According to r2SCAN+rVV10, the band of the bend of OH bonded to Si (mixed with the Si-O stretch of OH bonded to Si; motion of the slab's own bonds; 3 modes per cell) at the reacting site after the step O-H* + HfBr4 → O-HfBr3* + HBr on α-cristobalite SiO2(101) with 4.9 single silanols per nm² (1.6 nm² cell) (remark: such values missed their lab check in r2SCAN+rVV10; the product may have lower forms; less sure, as it couples to atoms that were held) has an intensity-weighted band center in the harmonic approximation of 875 cm-1.
At the PBEsol level, the band of the C-C stretch of CH bonded to two C (mixed with the bend of CH bonded to Al and two C; bend of CH bonded to two C and Ru; the 4th highest in wavenumber of 4 such; one mode per cell) at the reacting site after the step RuCp2 → Ru(C5H5)* + C5H5* on bare Al(111) surface (cell area 1.1 nm²) (remark: such values missed their lab check in r2SCAN+rVV10; the product may have lower forms) shows a harmonic frequency of 996 cm-1.
According to RPBE at r2SCAN's lattice, Al on Si's site next to a vacancy of C in 4H-SiC (P63mc) (4H polytype, charge -1, Cs symmetry, local vibrational mode: the only one, mostly of atoms other than the defect's Al, in a phonon gap) (remark: its lab check passed, but had no case like this; the ground state's spin is unsure) has a harmonic vibrational frequency of 687 cm-1.
At the r2SCAN+rVV10 level, the band of the rock of CH3 bonded to C (mixed with the twist of CH2 bonded to C and Ir; the lower in wavenumber of 2 such; 2 modes per cell) at the reacting site before the step Et* + H* → C2H6 (earlier: C2H6 dissociates at a bond to H) on bare Ir(111) surface (cell area 1.0 nm²) (remark: such values missed their lab check in r2SCAN+rVV10) shows an intensity-weighted band center in the harmonic approximation of 944 cm-1 and a harmonic band position after H → D exchange of 702 cm-1.
According to r2SCAN+rVV10, the band of the bend of OH bonded to two Hf (the 4th highest in wavenumber of 4 such; one mode per cell) at the reacting site before the step O-H* + O-MoO2Cl* → (O)2MoO2* + HCl (earlier: MoO2Cl2 binds at O-H and loses Cl as HCl) on hydroxylated (-111) surface of monoclinic HfO2 with 2.3 terminal OH/nm² and 2.3 bridging OH/nm² (cell area 1.3 nm²) (remark: such values missed their lab check in r2SCAN+rVV10; other bonds also changed, which the equation doesn't show; less sure, as it couples to atoms that were held) has a harmonic frequency of 593 cm-1 and a harmonic band position after H → D exchange of 444 cm-1.
At the r²SCAN level, a Ca–F defect pair (Ca_Ga–F_i) in α-GaN (charge -1, C1 symmetry, local vibrational mode: the 6th highest of 9, in a phonon gap) (remark: its lab check passed, but had no case like this) shows a harmonic vibrational frequency of 458 cm-1 and a harmonic vibrational frequency with one ¹⁴N atom 2.27 Å from the defect's F replaced by ¹⁵N of 449 cm-1.
At the r2SCAN+rVV10 level, a gain peak (mostly the S-H stretch of weakly hydrogen-bonded SH2 bonded to Zn; the lower in wavenumber of 2 such) in the infrared difference spectrum (after less before, reacting groups only, field normal to the surface, 20 cm-1 line width) of the step S-H* + MoO2Cl2 → S-MoO2Cl* + HCl on zinc-blende ZnS(110), with one H2S for each top Zn, a third of them split into SH and H (1.2 nm² cell) (remark: the product may have lower forms) shows a harmonic frequency of 2403 cm-1.
At the PBEsol level, the band of the symmetric N-H stretch of NH2 bonded to Hf (3 modes per cell) at the reacting site after the step N-HfCl(NH2)2* + NH3 → N-Hf(NH2)3* + HCl (earlier: HfCl4 binds at N-H and loses Cl as HCl, then NH3 replaces the grafted group's Cl with NH2, releasing HCl (twice)) on β-Si3N4(0001) (NH2: 6.0 nm⁻², NH: 6.0 nm⁻²) (cell area 1.5 nm²) (remark: such values missed their lab check in r2SCAN+rVV10; the product may have lower forms) shows an intensity-weighted band center in the harmonic approximation of 3397 cm-1.